{"formula": "HfO2", "sg": "Pca2_1", "case": "carbon atom occupying an oxygen lattice site, O site in a shell of 4 Hf, mean radius 2.18 Å, charge states +3 and +2 with net moments of 1 μB and 0 μB respectively", "xc": "HSE06 hybrid DFT", "remark": "it has rearranged away from the named sites", "(3+/2+) charge transition level above the VBM [eV]": 2.92, "(3+/2+) charge transition level below the CBM [eV]": 3.17}